Simulation summary

| crystal | symmetry | case | method | result |
|---|---|---|---|---|
| Be2GeSiN4 | Pc | (210) surface | r²SCAN+rVV10 | surface energy per unit area 2.54 J/m² |
| InBa₃N | C2/m, no. 12 | - | r2SCAN | net magnetization 0.00 μ_B/atom |
| AlNi₆Co | P4/mmm, no. 123 | - | r2SCAN | formation energy -0.20 eV/atom |
| barite (BaSO₄) | - | - | HSE06 | theoretical band gap E_g 8.13 eV |